low-density a-InGaZnO₄ (ρ = 5.24 g/cm³), O atom (bonded to 1 In and 3 Zn; 3.61 Å from the defect) at interstitial H (charge -1; as a hydroxyl; nearest metals Ga at 2.4 Å, Zn at 2.5 Å, Ga at 3.1 Å, Ga at 3.6 Å and Zn at 3.6 Å) by DFT (r2SCAN) (remark: such values missed their lab check; a learned potential made the glass; it may ionize in a larger cell; metals trap two of the electrons, and in HSE06 such forms are almost never as stable as charge +1; includes a lasting rearrangement of the glass) => ¹⁷O QCC (C_Q) -3.23 MHz, EFG asymmetry parameter η 0.67